Computed values

Within r²SCAN, substitutionally Al-doped MgZnO2 (Pmc21, 6.25% of Zn sites, 1.3×10²¹ cm⁻³) (non-SOC calculation, ordered alloy host at its undoped r2SCAN lattice constants, periodic neutral impurity array) (remark: not checked against measurements) is found to have a Fermi level above the conduction band edge of 1.091 eV.
ZnO:P (P63mc, [P] = 1.2×10²¹ cm⁻³, 2.78% of Zn sites) (periodic neutral doping, host r2SCAN lattice, single mirror plane at the site, without spin-orbit coupling) was studied in r²SCAN (remark: not checked against measurements; another form is close in energy, and other methods may prefer it), where its Fermi level above the conduction band edge (undoped host with as many electrons in jellium) equals 1.222 eV.
Within LAK on r²SCAN geometries, Ta-substituted InGaZnO4 (R3m, 11.1% of the Ga sublattice, 1.4×10²¹ cm⁻³) (layered Ga/Zn ordering, periodically repeated neutral impurities of Cs symmetry, r2SCAN lattice of the pure host crystal, spin-orbit coupling not included) (remark: not checked against measurements; another form is close in energy, and other methods may prefer it) is found to have a Fermi level above the conduction band edge (undoped host with as many electrons in rigid bands) of 1.848 eV and a density of states at the Fermi level (undoped host with as many electrons in rigid bands) of 3.1e+21 per eV per cm³.
hexagonal wurtzite CdSe (P6₃mc) containing 2.4×10²⁰ I per cm³ on Se sites, 1.39% of them (non-SOC calculation, ordered array of charge-neutral dopants, undoped r2SCAN+rVV10 cell parameters) was studied in LAK on r²SCAN geometries (remark: not checked against measurements), where its Fermi level above the conduction band edge (undoped host with as many electrons in jellium) equals 0.740 eV.
substitutionally Al-doped MgZnO2 (Pmc21, 6.25% of Mg sites, 1.3×10²¹ cm⁻³) (non-SOC calculation, ordered alloy host at its undoped r2SCAN lattice constants, periodic neutral impurity array) was studied in HSE06 on r²SCAN geometries (remark: not checked against measurements), where its Fermi level above the conduction band edge (undoped host with as many electrons in jellium) equals 1.144 eV.
F-43m AlAs containing 3.4×10²⁰ cm⁻³ of Se_As defects (1.56% of As sites) (neutral dopants in a periodic supercell, undoped r2SCAN lattice parameters, without SOC) was studied in LAK on r²SCAN geometries (remark: not checked against measurements), where its Fermi level above the conduction band edge (undoped host with as many electrons in jellium) equals 0.198 eV.
Within LAK on r²SCAN geometries, α-phase Ga2O3 (R-3c) where Zr occupies 1.56% of the Ga sites, dopant density 6.5 × 10²⁰ cm⁻³ (neutral dopants in a periodic supercell, undoped r2SCAN lattice parameters, without SOC) (remark: not checked against measurements) is found to have a Fermi level above the conduction band edge (undoped host with as many electrons in jellium) of 0.865 eV.
Within HSE06 on r²SCAN geometries, BP (F-43m) with a substitutional tellurium concentration of 1.3×10²¹ cm⁻³ (3.12% of the phosphorus sublattice) (neutral dopants in a periodic supercell, undoped r2SCAN lattice parameters, without SOC) (remark: not checked against measurements) is found to have a Fermi level above the conduction band edge (undoped host with as many electrons in rigid bands) of 0.310 eV and a density of states at the Fermi level (undoped host with as many electrons in rigid bands) of 6.9e+21 per eV per cm³.
Within TASK on r²SCAN geometries, MgZnO2 in space group Pmc2₁ with 3.12% In substitution on the Zn sublattice, 6.6×10²⁰ cm⁻³ (non-SOC calculation, ordered alloy host at its undoped r2SCAN lattice constants, periodic neutral impurity array) (remark: not checked against measurements) is found to have a Fermi level above the conduction band edge of 0.594 eV.
Within r²SCAN, anatase TiO2 (I41/amd) with a 3.12% Ta fraction on the Ti sublattice (9.1×10²⁰ cm⁻³) (neutral dopants in a periodic supercell, undoped r2SCAN lattice parameters, without SOC) (remark: not checked against measurements) is found to have a Fermi level above the conduction band edge of 0.318 eV.
Within r²SCAN, Br-doped SnO2 (P42/mnm, 1.04% of O sites substituted, 5.7×10²⁰ cm⁻³) (non-SOC calculation, ordered array of charge-neutral dopants, local symmetry C2v, undoped lattice constants from r2SCAN) (remark: not checked against measurements; another form is close in energy, and other methods may prefer it) is found to have a Fermi level above the conduction band edge of 0.891 eV.
Within TASK on r²SCAN geometries, InAlP2 (space group P-4m2) in which Si replaces 6.25% of the In atoms (6.8×10²⁰ cm⁻³) (non-SOC calculation, ordered alloy host at its undoped r2SCAN lattice constants, periodic neutral impurity array) (remark: not checked against measurements; the sampled k-points may miss some valleys) is found to have a Fermi level above the conduction band edge (undoped host with as many electrons in jellium) of 0.170 eV.